Simulation summary

Al2CoRu [Fm-3m]; PBE; mean Fermi velocity 4.778 10⁵ m/s; Drude plasma energy (mean over directions) 5.597 eV; resistivity times mean free path, ρλ (mean over directions) 10.24 10⁻¹⁶ Ω m²